{"formula": "tetragonal intermetallic Pt₅Al", "sg": "P4/mmm", "xc": "MEAM (force field)", "bulk modulus B0 [GPa]": 268}
{"formula": "HfV6Sn6", "sg": "P6/mmm", "xc": "PET-MAD-S 1.6 (machine-learned potential)", "bulk modulus B0 [GPa]": 114}
{"formula": "trigonal Hg4 Mg8 S7 Se4 Te1", "sg": "P3m1", "xc": "MACE-MPA-0 (machine-learned potential)", "bulk modulus B0 [GPa]": 46}
{"formula": "orthorhombic mercury zinc telluride HgZn₂Te₃", "sg": "Imm2", "xc": "Stillinger-Weber (force field)", "bulk modulus B0 [GPa]": 48}
{"formula": "MgZr3N4", "sg": "I4/mmm", "xc": "PBEsol", "bulk modulus B0 [GPa]": 243}
{"formula": "orthorhombic niobium carbide", "sg": "Amm2", "xc": "PBEsol", "remark": "doubtful: it relaxed to a cell whose proportions differ from the given one's by over 8%", "bulk modulus B0 [GPa]": 288, "measured": "NbC (Fm-3m): bulk modulus = 307 GPa (initial value from lattice parameter compression, shock-based marker pressure scale, high-pressure X-ray diffraction)"}
{"formula": "InAlPSb", "sg": "P3m1", "xc": "PET-OMAD-S (machine-learned potential)", "bulk modulus B0 [GPa]": 56}
{"formula": "Cu2In5GaP4S4", "sg": "I-42m", "xc": "PET-OMAD-S (machine-learned potential)", "bulk modulus B0 [GPa]": 69}
{"formula": "U2SbN2", "sg": "I4/mmm", "xc": "SevenNet-l3i5 (machine-learned potential)", "bulk modulus B0 [GPa]": 94}
{"formula": "tetragonal Cd1 Hg1 Mg1 S4 Zn1", "sg": "I4̄", "xc": "SOGGA", "bulk modulus B0 [GPa]": 66}
{"formula": "PdCu4Zn5", "sg": "P4/mmm", "xc": "PBEsol", "bulk modulus B0 [GPa]": 142}
{"formula": "monoclinic intermetallic FePd₄CoPt₃", "sg": "Cm", "xc": "MACE-MPA-0 (machine-learned potential)", "bulk modulus B0 [GPa]": 196}
{"formula": "monoclinic Cu4 S6 Si1 Sn1", "sg": "Cm", "xc": "PBEsol", "bulk modulus B0 [GPa]": 83}
{"formula": "tetragonal intermetallic MgZr₃Co₂", "sg": "P4/mmm", "xc": "EAM (force field)", "bulk modulus B0 [GPa]": 113}
{"formula": "hexagonal Al3 Cu1 Ir1 Ni1 Y3", "sg": "P6̄", "xc": "SevenNet-0 (machine-learned potential)", "bulk modulus B0 [GPa]": 91}
{"formula": "CaScPt2Ga2", "sg": "P-3m1", "xc": "PBEsol", "bulk modulus B0 [GPa]": 85}
{"formula": "tetragonal intermetallic Ca₂YAg", "sg": "P4mm", "xc": "MACE-MPA-0 (machine-learned potential)", "bulk modulus B0 [GPa]": 27}
{"formula": "orthorhombic Al1 Ni2 Si3 Ta1 Ti1", "sg": "Pmm2", "xc": "MACE-MPA-0 (machine-learned potential)", "bulk modulus B0 [GPa]": 163}
{"formula": "tetragonal intermetallic CaMgBi", "sg": "I4/mmm", "xc": "PBEsol", "bulk modulus B0 [GPa]": 41}
{"formula": "tetragonal magnesium nickel silicide MgNi₂Si₂", "sg": "I4/mmm", "xc": "MACE-MPA-0 (machine-learned potential)", "bulk modulus B0 [GPa]": 108}
{"formula": "triclinic intermetallic Co₄CuAg₅Al₄", "sg": "P1̄", "xc": "MACE-MPA-0 (machine-learned potential)", "bulk modulus B0 [GPa]": 110}
{"formula": "tetragonal tantalum vanadium silicide TaV₅Si₂", "sg": "P4̄m2", "xc": "PET-OMat-S (machine-learned potential)", "bulk modulus B0 [GPa]": 176}
{"formula": "Rb2TiSb2", "sg": "Ibam", "xc": "PBEsol", "bulk modulus B0 [GPa]": 17}
{"formula": "tetragonal intermetallic Ru₁₂AlGa₂", "sg": "I4/m", "xc": "PET-OMat-S (machine-learned potential)", "bulk modulus B0 [GPa]": 246}